DFT results

We ran r2SCAN+U on Fe2In2O7 in Fd-3m, No. 227 and found that its calculated band-gap energy is 0.00 eV.

We ran r²SCAN on Fe5RhIr2 in I4/mmm, No. 139 and found that its density of states at the Fermi level is 0.29 per eV per atom.

We ran r²SCAN on SrNi2Si3 in Cmcm, No. 63 and found that its absorption cross section per unit volume of a small sphere in water from 400 to 700 nm is 16 μm²/μm³ and its absorption cross section per unit volume of a small sphere in water from 700 to 1350 nm is 4.2 μm²/μm³.

When ZrCu4Al in P6/mmm, No. 191 is calculated with r²SCAN, the real permittivity ε′ at 633 nm is -7.0 and the imaginary part of the dielectric constant at a wavelength of 633 nm is 11.

When SrB2S3O13 in Pnma, No. 62 is calculated with r²SCAN, the ⟨q_Bader⟩(Sr) is 1.76 e, the ⟨q_Bader⟩(B) is 2.45 e, the ⟨q_Bader⟩(S) is 4.10 e and the ⟨q_Bader⟩(O) is -1.46 e.

We ran r²SCAN on BaMg2Zn2Ge2 in R-3m, No. 166 and found that its Im ε_inter at ħω = 0.5 eV is 5.3, its Im ε_inter at ħω = 0.75 eV is 20, its Im ε_inter at ħω = 1 eV is 16, its Im ε_inter at ħω = 1.25 eV is 20, its Im ε_inter at ħω = 1.5 eV is 24 and its Im ε_inter at ħω = 2 eV is 22.

We ran r²SCAN on ZrCo3B2 in P6/mmm and found that its reflectivity at 450 nm is 52 %, its reflectivity at 550 nm is 53 %, its reflectivity at 633 nm is 61 % and its reflectivity at 650 nm is 62 %.

We ran r²SCAN on HfTiIr2 in Cmcm, No. 63 and found that its average QTAIM atomic volume of Hf is 12.2 Å³, its average QTAIM atomic volume of Ti is 9.4 Å³ and its average QTAIM atomic volume of Ir is 21.8 Å³.

When LiCrP2Se6 in C2, No. 5 is calculated with r2SCAN+rVV10, the magnetic moment at the Cr site is 2.88 μB.

We ran r²SCAN on MgNi6Sb in Pmm2, No. 25 and found that its shortest Ni–Ni bond length is 2.46 Å, its first-neighbor distance r(Mg–Ni) is 2.58 Å and its first-neighbor distance r(Ni–Sb) is 2.58 Å.

When Fe5Co2 in P-1 is calculated with r2SCAN + spin-orbit coupling, the MAE/V is 0.091 MJ/m³, the MAE is 0.0065 meV per magnetic atom, the magnetocrystalline anisotropy field μ₀H_A is 0.093 T, the magnetic hardness parameter is 0.14, the BH_max limit is 176 kJ/m³ and the μ₀M_spin is 2.48 T.

We ran r2SCAN+rVV10 on PuHCl2 in R3m, No. 160 and found that its first-neighbor distance r(Pu–H) is 2.23 Å, its first-neighbor distance r(H–Cl) is 2.84 Å and its first-neighbor distance r(Pu–Cl) is 2.85 Å.

We ran r2SCAN + spin-orbit coupling on FrPbAs in R3m and found that its r2SCAN band gap with spin-orbit coupling is 0.37 eV.

When Yb2CoH5 in I4mm is calculated with r²SCAN, the spin polarization of the density of states at the Fermi level is 98 %.

We ran r²SCAN on Y2Ir3PtGe4 in P-4m2, No. 115 and found that its principal EFG component Vzz at the Y site is 4.42 ×10²¹ V/m² and its η of the EFG at Y is 0.15.

When K3NbF8 in P63mc is calculated with r²SCAN, the ΔHf is -3.32 eV per atom.

We ran r²SCAN on LaPdCuAu in R3m and found that its calculated E_gap with SO coupling is 0.00 eV.

When LaSc5Zn6 in Immm, No. 71 is calculated with r²SCAN, the calculated band-gap energy is 0.00 eV.

When Mg3PdGa in Pm, No. 6 is calculated with r²SCAN, the Im ε_inter at ħω = 0.5 eV is 102, the Im ε_inter at ħω = 0.75 eV is 56, the Im ε_inter at ħω = 1 eV is 46, the Im ε_inter at ħω = 1.25 eV is 42, the Im ε_inter at ħω = 1.5 eV is 35 and the Im ε_inter at ħω = 2 eV is 25.

When Na2LiPaS4 in P2/m, No. 10 is calculated with r²SCAN, the effective mass of holes in a direction inclined at 13° to [10−1] is 1.0 m_e, the effective mass of holes in a direction inclined at 10° to [101] is 2.4 m_e and the mh* along b is 3.6 m_e.

When BaCaAs2O7 in P-1, No. 2 is calculated with r²SCAN, the average QTAIM atomic volume of Ba is 24.4 Å³, the average QTAIM atomic volume of Ca is 12.1 Å³, the average QTAIM atomic volume of As is 7.8 Å³ and the average QTAIM atomic volume of O is 16.2 Å³.

We ran HSE06 on CaCdSnO4 in Imma, No. 74 and found that its calculated band-gap energy is 2.99 eV.

When ScRh6Ge4 in P-6m2, No. 187 is calculated with r²SCAN, the reflectivity at 450 nm is 48 %, the reflectivity at 550 nm is 52 %, the reflectivity at 633 nm is 54 % and the reflectivity at 650 nm is 55 %.

We ran r2SCAN+U on Sr2CoTcO6 in P-1 and found that its effective mass of holes in a direction inclined at 9° to [1−10] is 2.5 m_e, its valence-band hole effective mass at an angle of 9° to the reciprocal axis c* is 4.5 m_e and its effective mass of holes in a direction inclined at 3° to [110] is 14 m_e.